First-principles data

[r2SCAN on HSE06 geometries] cubic GaAs, O incorporated on the As sublattice, charge 0, spin 1/2, about C3v symmetry, nucleus: As with 4 Ga at 2.45 to 2.46 Å, 10.08 Å from the atom with the most spin, mean of 3 alike (remark: this charge is never the stable one; the sign means little, as η is near 1): quadrupole coupling constant e²qQ/h of ⁷⁵As = -2.24 MHz